First-principles data

ZnInAlTe4 (space group I-4, no. 82), substitutional Ga impurity at the Al site (GaAl), 1 of 5 replaced
functional: DD-r2SCANH
computed largest gap near EF: 2.180 eV
computed E_LUMO − E_HOMO: 2.180 eV

Ga7P6Sb (space group R3m), neutral Ga-on-P antisite (site 2 of 6), 42-atom cell
functional: vdW-DF-C09
remark: doubtful: the moment doesn't fit the electron count, so bands are partly filled on this k-mesh
M_tot per cell: 0.558 μ_B
maximum local spin moment: 0.104 μ_B

TiNb2CN2 (space group I4/mmm, no. 139), (110)-oriented surface, film 4.3 angstroms in thickness
functional: r2SCAN
work function: 3.0 eV

LaNiGe2 (space group Cmcm, no. 63), (001)-oriented surface, film 8.4 angstroms in thickness
functional: HSE06
remark: doubtful: it includes the strain energy of another functional's geometry
E_surf: 1.2 J/m2

BaMnIn3 (space group Pm-3m)
functional: PBEsol+DMFT
largest persistent d-electron local moment in the paramagnet: 2.389 μ_B
maximum equal-time d-shell moment: 2.872 μ_B

BaAgSF (space group P4/nmm, no. 129), (100)-oriented surface, film 4.2 angstroms in thickness
functional: BEEF-vdW
ionization energy: 4.6 eV

RhAgP2O8 (space group C2/m, no. 12), neutral P-site vacancy (VP), supercell size: 36 atoms
functional: r2SCAN-L
average DOS within approximately ±0.4 eV of the Fermi level: 0.337 states/eV per atom
spin polarization near EF: 11.58 %
M_tot per cell: 3.123 μ_B
maximum local spin moment: 0.629 μ_B

HgIn2PbCl4 (space group C2/m), (010) surface, 10.8 Å film
functional: r2SCAN
ionization energy: 5.0 eV

YbCuSb (space group P6_3/mmc, no. 194), substitutional Ag impurity at the Cu site (AgCu), 1 of 8 replaced
functional: PBEsol
remark: doubtful: the average over energy may be far from the value at the Fermi level itself, and can even change the other way
average DOS within approximately ±0.4 eV of the Fermi level: 3.941 states/eV per atom

CrTiHfN3 (space group P3m1, no. 156), (11-20)-oriented surface, film 6.1 angstroms in thickness
functional: r2SCAN
remark: not the ground state; doubtful: it includes the strain energy of another functional's geometry
E_surf: 2.7 J/m2

MgSc3Ni8 (space group Cm, no. 8), substitutional Co impurity at the Ni site (CoNi) (site 1 of 4), 1 of 24 replaced
functional: HSE06
remark: doubtful
M_tot per cell: 5.617 μ_B

La2Fe2GeSi (space group P4mm, no. 99), neutral antisite Fe on the Ge sublattice (FeGe), supercell size: 24 atoms
functional: PBEsol
average DOS within approximately ±0.4 eV of the Fermi level: 0.970 states/eV per atom
spin polarization near EF: -3.44 %
M_tot per cell: 2.861 μ_B
maximum local spin moment: 2.110 μ_B

Sc2NbB6 (space group P6/mmm, no. 191)
functional: OFR2
volume: 10 Å³ per atom

Ti2Se3 (space group R-3c, no. 167), (10-11)-oriented surface, film 10.3 angstroms in thickness
functional: HSE06
E_vac − E_CBM: 4.8 eV

Ca4Ag3Ge (space group R-3m, no. 166)
functional: HSE12s
average DOS within approximately ±0.4 eV of the Fermi level: 0.378 states/eV per atom

Fe6Co4PdNi (space group P2/m)
functional: PBEsol
average DOS within approximately ±0.4 eV of the Fermi level: 0.964 states/eV per atom
spin polarization near EF: -65.76 %
maximum local spin moment: 2.788 μ_B

double perovskite Ba2EuNbO6 (space group I4/m, no. 87), substitutional Ta impurity at the Nb site (TaNb), 1 of 4 replaced
functional: PBEsol
a-axis lattice constant: 5.948 Å
unit cell dimension c: 8.552 Å
mean distance between the dopant and its 6 nearest neighbours: 1.995 Å
ΔV_atom/V_atom: 0.051 %

Mg2ScSn3, (100)-cut slab, ~9 Å slab cut parallel to {110} of the tetragonal parent structure, with In occupying the outermost Mg sites
functional: LDA
work function: 4.2 eV

Sn2Ge9Si (space group P3m1, no. 156), substitutional Ga impurity at the Sn site (GaSn) (site 1 of 2), 1 of 8 replaced
functional: MACE-MPA-0 (machine-learned potential)
ΔE_sub: -0.3 eV

Pd2Al (space group Pnma, no. 62)
functional: r2SCAN
ΔHf: -0.8 eV atom⁻¹

YPd2Si2 (space group I4/mmm, no. 139), substitutional Pt impurity at the Pd site (PtPd), 10% Pt doping
functional: PBEsol
average DOS within approximately ±0.4 eV of the Fermi level: 0.499 states/eV per atom

TiIrCuAl (space group F-43m, no. 216), (110)-oriented surface, film 4.3 angstroms in thickness
functional: r2SCAN
E_surf: 2.0 J/m2

Pd3CuO6 (space group R3, no. 146), neutral Cu-site vacancy (VCu), supercell size: 40 atoms
functional: r2SCAN
mean radial displacement of the defect's first coordination shell (positive outward): 0.056 Å
maximum host-atom displacement: 0.090 Å

CaPbTi2O6 (space group P4mm), neutral Pb-on-Ca antisite, 40-atom cell, from the pure elements
functional: PET-OMat-S (machine-learned potential)
remark: doubtful: it relaxed to a cell whose proportions differ from the given one's by over 8%
ΔEf: 3.7 eV